## monoclinic Sc₈CoZn₂ (C2/m, no. 12)
r²SCAN results
Sc–Co nearest-neighbor distance: 2.65 Å
Sc–Zn nearest-neighbor distance: 2.66 Å

## orthorhombic In₁₂Ga₄Ir₂O₁₅ (Pnn2, no. 34)
r²SCAN results
Ga–O nearest-neighbor distance: 1.80 Å
In–O nearest-neighbor distance: 2.08 Å
In–Ir nearest-neighbor distance: 2.60 Å

## Tl3MgHg2F9 (P-3m1)
r²SCAN results
Mg–F nearest-neighbor distance: 1.98 Å
Hg–F nearest-neighbor distance: 2.27 Å
Tl–F nearest-neighbor distance: 2.96 Å

## monoclinic PtGa₂I₄Cl₄ (C2/m, no. 12)
r2SCAN+rVV10 results
Ga–Cl nearest-neighbor distance: 2.14 Å
Pt–I nearest-neighbor distance: 2.61 Å

## triclinic LaAu₆Al₃ (P1, no. 1)
r²SCAN results
Au–Al nearest-neighbor distance: 2.51 Å
La–Au nearest-neighbor distance: 3.06 Å

## cubic Hf₂RuRh (Fm3̄m, no. 225)
r²SCAN results
Hf–Rh nearest-neighbor distance: 2.81 Å
Hf–Ru nearest-neighbor distance: 2.81 Å

## orthorhombic Li₂CeO₃ (Cmmm, no. 65)
r²SCAN results
Li–O nearest-neighbor distance: 1.89 Å
Ce–O nearest-neighbor distance: 2.24 Å

## orthorhombic AlAsS₄ (P222, no. 16)
r2SCAN+rVV10 results
As–S nearest-neighbor distance: 2.18 Å
Al–S nearest-neighbor distance: 2.26 Å